First-principles data

Crystal & System & Functional & Remark & Harmonic O-H stretch wavenumber [cm-1] & O-H bond length [Å] & Bader charge of H [e] \\
\hline
hydrogen interstitial in a-InGaZnO4 & q = -1, hydroxyl site: O coordinated by Zn (1.98 Å), In (2.32 Å), In (2.37 Å), next O 1.62 Å away from H & r²SCAN & a learned potential made the glass; this method's wavenumbers just missed their lab check & 3160 & 0.990 & 0.61 \\